- gaseous Mn(iPr-amd)2, name: bis(N,N'-diisopropylacetamidinato)manganese: r2SCAN-D4//ωB97X-D3(BJ) (remark: not checked against measurements; the ion is at best metastable) adiabatic electron affinity -0.47 eV, vertical detachment energy of the anion 0.73 eV
- Pt(111) (clean surface), ordered monolayer of the alcohol C8H18O (R-OH → RO* + ½ H2, R = octyl), grafting density 4.28 molecules/nm², 2 per simulation cell: rev-vdW-DF2 (remark: not checked against measurements) ΔE_rxn per molecule (vs uncoated surface + gas, negative if favourable) -0.18 eV, monolayer formation energy per unit area from the uncoated surface and the gas (negative if favourable) -0.8 eV/nm², substrate work function before coating 5.99 eV
- H/4H-SiC(0001) at a coverage of one H on every surface Si site, etch step (*C)3Si• + COF2(g) → (*C)3SiF + COF(g) (the dangling bond taking F from COF2), simulation cell of 0.98 nm²: HSE06-D3(BJ)//r2SCAN+rVV10 with a ωB97M-V cluster correction (remark: r2SCAN+rVV10 missed its lab check on barriers; on the hexagonally stacked one of this polytype's two terraces; semilocal DFT tends to lower or remove radicals' barriers) energy barrier from the adsorbed reactants to the transition state 1.17 eV, saddle-point energy relative to the separated-reactant asymptote 1.03 eV, Ea,rev (from adsorbed products) 2.66 eV, overall barrier height (greatest energy of any state above any preceding one, desorption steps included) 1.17 eV
- clean GaN(10-10), C atom (bonded to H, 2 C and Pt) of intact adsorbed Pt(MeCp)Me3, θ = 1.01 nm⁻²: r2SCAN ΔSCF on r2SCAN+rVV10 geometries (remark: not checked against measurements; partly dissociated, with a bond stretched by over 18%; at best metastable, as a reacted form is lower) core-level C 1s binding-energy shift (relative to C bonded to H, 2 C and Pt in gaseous Pt(MeCp)Me3, 1.43, 1.43 and 2.33 Å from its heavy neighbours) -0.87 eV, initial-state part of the C 1s shift (relative to C bonded to H, 2 C and Pt in gaseous Pt(MeCp)Me3, 1.43, 1.43 and 2.33 Å from its heavy neighbours) 0.56 eV, final-state (screening) part of the C 1s shift (relative to C bonded to H, 2 C and Pt in gaseous Pt(MeCp)Me3, 1.43, 1.43 and 2.33 Å from its heavy neighbours) -1.43 eV
- Si3Ge (P-4m2) with N on 1.56% of the Ge sites (1.9×10²⁰ cm⁻³), ordered alloy, periodic array of neutral dopants, at the undoped r2SCAN lattice, site symmetry m, no spin-orbit coupling: DFT (r2SCAN) (remark: not checked against measurements; another form is close in energy, and other methods may prefer it) percentage contribution of nitrogen to the conduction band minimum (CBM) 1.9 %, CBM exchange splitting ΔEex (minority − majority) -0.084 eV
- H/Si(110) (H-capped everywhere but the reacting site), band of the Si-H stretch of SiH bonded to three Si (2 modes per cell) beside the reacting site before the step SiH2Cl2(g) → SiHCl2* + H* (at two bonded surface atoms (bare Si and bare Si)), in-plane cell area of 1.3 nm²: rev-vdW-DF2 (remark: not checked against measurements) integrated IR absorption intensity per cell, polarised along the surface normal 19 km/mol
- GeSi3 (space group P-4m2), cerium-for-germanium substitution, alloy with an ordered atomic arrangement: hybrid DFT (HSE06) (remark: this method missed its lab check) maximum stable charge state, q_max 1 e, lower limit of the stable charge states -1 e
- SiCl2* → SiCl* + Cl* on the Si-terminated Mo5Si3(110) surface: harmonic transition-state theory on r2SCAN+rVV10//rev-vdW-DF2 (remark: the same calculation in rev-vdW-DF2 missed its lab check on barriers) log10 kf(200 °C) in s⁻¹ 3.3, log10 kf(300 °C) in s⁻¹ 4.9, log10 kf(400 °C) in s⁻¹ 6.1, base-10 logarithm of the per-site reverse rate constant in s⁻¹ at 300 °C and unit coverages 1.9, log10 of the reaction probability per incident gas molecule at 300 °C 0.0
- gaseous SiF3(OMe), name: trifluoro(methoxy)silane: binary-encounter-Bethe (BEB) theory on G0W0 levels//ωB97X-D3(BJ) (remark: not checked against measurements) total ionisation cross section σ_ion for 200 eV electrons 8.67 Å², total ionisation cross section σ_ion for 500 eV electrons 5.58 Å², total ionisation cross section σ_ion for 1000 eV electrons 3.51 Å²
- bare Ge(100), with buckled dimers (p(2×2)), C atom (bonded to 3 H and C; one of 2 alike) of intact adsorbed acetone, coverage 0.78 per nm²: HSE06 ΔSCF on r2SCAN+rVV10 geometries (remark: not checked against measurements) C 1s binding energy shift vs. C bonded to 3 H and C in gas-phase propan-2-one -2.10 eV
- O vacancy with added H near the amorphous HfO2/amorphous Al2O3 interface, 0.9 Å deep in a-HfO2, measured from interface 1: hybrid DFT (HSE06) (remark: one site in one model; a metastable level; the glass itself may hold the carrier; the passivant doesn't stay bonded at the defect; includes a wider rearrangement of the stack; this method missed its lab check) +3/+2 trap level above the valence band edge of amorphous HfO2 4.97 eV
- orthorhombic Hf0.5Zr0.5O2 between TiN(111) electrodes with 5.6 more O per nm², N atom (bonded to 6 Ti at 2.13 to 2.17 Å; 3.0 Å from the defect's centre; 3.5 Å into the electrode from the electrode's outer plane that the polarization points away from) at an N vacancy (3.5 Å into the electrode from the electrode's outer plane that the polarization points towards) in a stack: DFT (r2SCAN) (remark: one small model of the interface; the oxide has a head-to-head domain wall) ground-state Bader charge of N -1.84 e
- Pd adatom on Au(100): r2SCAN+rVV10 shortest distance to an Au atom at the most stable adsorption site 2.65 angstrom, perpendicular height over the clean surface's highest atom, in the most favorable site 1.50 angstrom, net atomic charge from Bader analysis at the most stable site 0.05 e, adatom local spin magnetic moment, magnitude, by Hirshfeld analysis at the energetically most favorable site 0.00 μB
- aluminium nitride, Sr replacing Al (Sr(Al)), total magnetization (μB): 2 for q = +1, 1 for q = 0: DFT (r2SCAN) (remark: such values missed their lab check) emission FWHM at 0 K for electron capture in charge state +1 0.38 eV
- cubic wolfram (space group Pm-3n), La solute: optB86b-vdW on r2SCAN geometries (remark: the same calculation in r2SCAN missed its lab check on differences between solutes) equilibrium activation enthalpy of vacancy-assisted diffusion, with its most stable site as the zero of energy 5.04 eV
- interstitial oxygen near the interface between amorphous HfO2 and the underlying amorphous InGa3Zn2O8, on the amorphous InGa3Zn2O8 side of interface 1 at 1.1 Å, 1 Hf + 1 O neighbours in the +2 state and 1 Ga + 1 Hf + 1 In in the -2 state: TASK (remark: one site in one model; the glass itself may hold the carrier; includes a wider rearrangement of the stack; not converged with the cell's size; the same calculation in HSE06 missed its lab check) 0/-2 trap level above the valence band edge of amorphous InGa3Zn2O8 0.65 eV